Calculated properties

We ran B3LYP-D4/C-PCM with no outer waters on [Ru(CH$_4$N$_2$O)(H$_2$O)$_5$]³⁺ in aqueous solution (octahedral, doublet, ligand bound by 1 carbonyl O; ligand, in any protonation state: urea) and found that its harmonic wavenumber of the highest-frequency mode is 3774 cm⁻¹.